Simulation summary

## NbTe$_{2}$ (niobium(IV) telluride) (P6$_{3}$/mmc)
r²SCAN+rVV10 results
ΔE$_{f}$: -0.54 eV atom⁻¹

## Ni2B (I4/mcm), (112) surface, no spin
r²SCAN results
workfunction: 4.88 eV

## ScAu$_{4}$ (I4/m)
r²SCAN results
shear modulus of elasticity: 44 GPa
E-modulus: 119 GPa

## CuAu$_{8}$ (I4/mmm)
r²SCAN results
bulk modulus: 155 GPa

## Te$_{2}$O$_{5}$ (tellurium pentoxide) (P2$_{1}$)
r²SCAN results
ΔE$_{f}$: -1.00 eV atom⁻¹

## Sr$_{2}$CdAs$_{2}$ (Cmc2$_{1}$)
HSE06 results
calculated energy band gap: 1.20 eV

## Fe3Ni4Ga (I4/mmm)
r²SCAN results
crystal density: 8.61 g/cm^3
energy relative to the most stable decomposition products: 24 meV per atom
atomisation energy per atom: 4.58 eV atom⁻¹
total density of states (TDOS) at E$_{F}$: 0.51 per eV per atom

## ordered In$_{0.25}$Al$_{0.75}$N (Cm)
G0W0@r²SCAN (with r²SCAN's spin-orbit coupling added) results
calculated lowest direct G₀W₀ quasiparticle gap including SOC: 3.95 eV
calculated minimum direct gap minus fundamental gap from G0W0 with spin-orbit coupling: 0.00 eV

## FeNiSi (Pnma), (101) surface
r²SCAN results
surface energy γ: 2.06 J m⁻²

## Cr$_{5}$B$_{6}$ (Cmmm), (131) surface
PET-MAD, on structures that it relaxed and DFT didn't results
remark: on (131), O next to Cr, H to B and Cr
activation energy for dissociative chemisorption of H$_{2}$O(g) (ML potential energies and geometries): 0.40 eV
MLIP activation barrier E$_{a}$ for dissociation of adsorbed H$_{2}$O at MLIP-optimized geometries: 1.18 eV
E$_{TS}$ for H$_{2}$O dissociation (relaxed and evaluated with an ML potential): 0.40 eV

## Y$_{3}$AlO (Pm$\bar{3}$m), (110) surface
r²SCAN+rVV10 results
workfunction: 2.85 eV

## Ba$_{2}$Fe$_{6}$O$_{11}$ (Pnnm), Zn$_\text{i}$ defect
r²SCAN+U results
binding energy for single-Zn insertion: -0.90 eV
insertion voltage for a single Zn atom: -0.45 V
relaxation volume of one Zn interstitial: 16.5 Å^3
change in the cell's net magnetic moment due to a single zinc interstitial: 2 μB

## Th$_{3}$Tl$_{5}$ (Cmcm)
r²SCAN results
volume: 28.5 Å^3/atom

## YCu$_{5}$Sn (Pnma)
PBEsol results
ΔE$_{f}$: -0.28 eV atom⁻¹

## NdHf$_{2}$F$_{11}$ (Ibam)
r²SCAN results
ΔE$_{f}$: -4.18 eV atom⁻¹

## AgHgS (C2/m)
r²SCAN results
crystal density: 7.79 g/cm^3
energy relative to the most stable decomposition products: 3 meV per atom
atomisation energy per atom: 2.24 eV atom⁻¹

## ordered AgGa$_{0.5}$Al$_{0.5}$Se$_{2}$ (I$\bar{4}$), Vac$_\text{Al}$[0] defect
r²SCAN results
total magnetic moment difference (cell with one vacancy minus perfect cell): 0.98 μB

## Co5Ni2 (C2/m)
r²SCAN results
shear modulus of elasticity: 95 GPa
E-modulus: 250 GPa

## La$_{2}$WN$_{3}$ (Immm)
r²SCAN results
volume: 15.9 Å^3/atom

## alpha-zirconium, (0001) surface
the study of adsorption in HSE06 (starting from r²SCAN's structures) results
HSE06 adsorption energy of CO: -3.592 eV

## GaSiO$_{3}$ (P2$_{1}$)
HSE06 results
calculated smallest direct band-gap energy E$_{g}$,dir: 1.66 eV

## Hf$_{2}$MoSi$_{2}$ (P4/mbm), (210) surface
r²SCAN results
surface energy γ: 2.56 J m⁻²

## Ba$_{8}$Ti$_{3}$Nb$_{4}$O$_{24}$ (P$\bar{3}$m1)
r²SCAN results
crystal density: 6.19 g/cm^3
energy relative to the most stable decomposition products: 8 meV per atom
atomisation energy per atom: 6.46 eV atom⁻¹

## V$_{6}$CoSi (Pm$\bar{3}$), (201) surface, spin polarisation off
r²SCAN results
surface energy γ: 2.93 J m⁻²

## ordered Mg$_{1.875}$Zn$_{0.125}$GaPN$_{4}$ (P1)
r²SCANh results
calculated energy band gap: 3.93 eV

## Ta8Ru (R-3)
r²SCAN+rVV10 results
magnetization M: 0.00 μ_B/atom

## HfTe$_{4}$ (P4/mcc)
r²SCAN results
bulk modulus: 30 GPa

## AgMgGaTe$_{3}$ (Cc)
r²SCAN+rVV10 results
crystal density: 5.18 g/cm^3
energy relative to the most stable decomposition products: 24 meV per atom
atomisation energy per atom: 3.11 eV atom⁻¹

## SrPd$_{2}$Al$_{5}$ (Immm)
r²SCAN results
volume: 18.9 Å^3/atom

## ErAl$_{2}$Si$_{2}$ (P$\bar{3}$m1)
PBEsol results
remark: 4f moments left out
magnetization M: 0.00 μ_B/atom

## Li3Zn2SbO6 (C2/m)
r²SCAN, without spin-orbit coupling, over all directions results
effective mass of electrons: 0.44 m₀

## TaV$_{5}$C$_{6}$ (C2/m)
PBEsol results
volume: 9.2 Å^3/atom